Calculated properties

PBEsol ΔSCF on r2SCAN+rVV10 geometries predicts that a surface Ga atom (bonded to 3 O, and to C of the adsorbate; 1.2 Å below the adsorbate-free surface's top heavy atom) beside reacted CF2 (split into CF (on Ga and O) and F (on Ga and Zn)) on bare amorphous InGaZnO4 (coverage 0.86 per nm²) (remark: its lab check passed, but had no case like this; one small patch, and a learned potential made the glass; other products may be lower) has a ΔBE(Ga 2p3/2) vs. the substrate peak of 1.04 eV.